First-principles data

* clean (0001) facet of Ru, reaction [C6H13S]* + RuO4 → [C6H13S]ORuO3* at a full inhibitor layer of hexanethiol (bound by HexSH → C6H13S* + ½ H2; 5.7 per nm²), A = 1.57 nm², P = 10 Pa: transition-state theory on rev-vdW-DF2//r²SCAN+rVV10 (remark: not checked against measurements; each molecule is taken to wait as the bound ion; from a constrained structure, not a true saddle; the adsorbed precursor is ionized, so this holds only at about one per cell; the top may be a constrained point on the way into the layer; with estimated vibrations) log10 of the site-normalised net rate (s⁻¹) at 150 °C, parallel reactions not considered -1.3, log10 of the site-normalised net rate (s⁻¹) at 250 °C, parallel reactions not considered -1.2, log10 of the site-normalised net rate (s⁻¹) at 350 °C, parallel reactions not considered -2.8
* methylated a-SiO2 (SiOCH model) with 2.8 Si-CH3 and 1.4 OH per nm², reaction O-H* + Ru(tmm)(CO)3 → O-Ru(CO)3(tmm·H)* (Ru(tmm)(CO)3 = tricarbonyl(trimethylenemethane)ruthenium) at a full inhibitor layer of octylphosphonic acid (bound by OctPO3H2 + OH* → PC8H18O3* + H2O; 0.7 per nm²), A = 1.45 nm², P = 10 Pa: transition-state theory on rev-vdW-DF2//r²SCAN+rVV10 (remark: not checked against measurements; one patch of a glass that a learned potential made; the product can fall back, so it assumes a further step that takes 1 s; the slab may have a lower form; with estimated vibrations) log10 of the site-normalised net rate (s⁻¹) at 150 °C, parallel reactions not considered -27.2, log10 of the site-normalised net rate (s⁻¹) at 250 °C, parallel reactions not considered -24.7, log10 of the site-normalised net rate (s⁻¹) at 350 °C, parallel reactions not considered -22.9
* amorphous Al2O3 film surface with an areal OH density of 7.2/nm², reaction O-H* + MoCl5 → O-MoCl4* + HCl at a full inhibitor layer of 1,3-diisopropylimidazol-2-ylidene (bound by IiPr → IiPr*; 0.9 per nm²), A = 1.11 nm², P = 10 Pa: transition-state theory on HSE06-D3(BJ)//r²SCAN+rVV10 (remark: not checked against measurements; one patch of a glass that a learned potential made; the slab has a lower form; with estimated vibrations) log10 of the site-normalised net rate (s⁻¹) at 250 °C, parallel reactions not considered 4.1, log10 of the site-normalised net rate (s⁻¹) at 400 °C, parallel reactions not considered 4.1, log10 of the site-normalised net rate (s⁻¹) at 550 °C, parallel reactions not considered 4.0
* clean (110) facet of W, reaction HfCp(NMe2)3 → C11H22HfN3* + H* (by C-H scission; HfCp(NMe2)3 = (cyclopentadienyl)tris(dimethylamido)hafnium) at a full inhibitor layer of diethyl sulfide (bound by Et2S → C2H5S* + C2H5*; 2.7 per nm²), less one molecule per cell,, A = 1.48 nm², P = 10 Pa: transition-state theory on optB88-vdW//r²SCAN+rVV10 (remark: not checked against measurements; an unconfirmed saddle; assumes that the H is carried off; the inhibitors move aside, over an unknown barrier; with estimated vibrations) log10 of the site-normalised net rate (s⁻¹) at 150 °C, parallel reactions not considered 3.7, log10 of the site-normalised net rate (s⁻¹) at 250 °C, parallel reactions not considered 1.8, log10 of the site-normalised net rate (s⁻¹) at 350 °C, parallel reactions not considered 0.4